Simulation summary

Q: What does r2SCAN give for tetragonal Zn$_4$Cd$_2$SnO$_8$ (I4/mmm, #139) (remark: doubtful: the cell and its end members may not have kept one structure)?
A: The mixing enthalpy with respect to Fm$\bar{3}$m Cd$_6$SnO$_8$ and Fm$\bar{3}$m Zn$_6$SnO$_8$ is 81.05 meV/atom.

Task: estimate the HSE12 result for Ga substituting for Zn in VIr2Zn (P4/mmm) (1 in 8).
Answer: mean density of states in a window of roughly ±0.4 eV centred on E$_F$ 0.390 states/eV per atom

Q: What does PBEsol give for orthorhombic BaGaAlSeS$_3$ (Aem2, #39)?
A: The formation enthalpy is -1.3 eV atom⁻¹.

Q: What does PBEsol give for a rhenium substitutional on tantalum in monoclinic tantalum tetratelluride (C2/c, #15) (1/6 substitution) (remark: doubtful)?
A: The substitutional energy is 2.0 eV.